Crystal	Symmetry	Case	Method	Remark	Result
MnFe2Ni	R-3m	-	MEAM (force field)	-	softest optical mode frequency at q = 0 (negative if unstable) 78.95 cm-1
(11-20) ordered Mg0.4Cd0.6Se0.6Te0.4 surface	R3m	4.4 Å thin film	HSE	-	calculated minimum direct band gap 3.106 eV
trinickel nitride (Ni3N)	P6322	(11-20) surface plane, 4.5 Å thin film	r2SCAN+rVV10	-	density of electronic states g(E) within roughly 0.2 eV on either side of the Fermi level 0.979 states/eV per atom
ZrCl2I2	P2/c	neutral interstitial Cu, supercell size: 30 atoms	r2SCAN+D3(BJ)	doubtful: the run may have ended in a false, metastable or unconverged electronic or spin state	total spin magnetic moment of the cell 0.002 Bohr magnetons; largest single-site spin moment (m_max) 0.174 Bohr magnetons